r2SCAN predicts that PbMg6Ba2Si2 in Cm has a volume of 27.4 Å³ per atom. PBEsol gives GaAlMo4W2 in P-1 (P-1 configuration) a density of states within about 0.4 eV of the Fermi level of 0.432 states/eV per atom and an energy relative to the Pmmm order of -0.573 meV/atom. r2SCAN predicts that PbMgSSe in R-3m has a theoretical band gap of 0.77 eV. PBEsol predicts that Ti5TaO12 in C2/m has a density of states within about 0.4 eV of the Fermi level of 0.455 states/eV per atom. WC gives double perovskite La2MgGeO6 (under biaxial strain of -1% in the (0001) plane) an electron effective mass of 1.71 electron masses. PBEsol gives CuMnS2 in R-3m a density of 4.826 g/cm³, a mean distance to the nearest neighbour of 2.174 Å, a lattice constant a of 3.251 Å, a lattice constant c of 20.59 Å and a mean distance from the Cu site to its 2 nearest neighbours of 2.139 Å. LDA gives Al4PbFe5 in P4/mmm a magnetic moment of 0.57 μB per atom. MACE-MPA-0 (machine-learned potential) gives Li5NBr2 in Immm a volume of 17.3 Å³ per atom.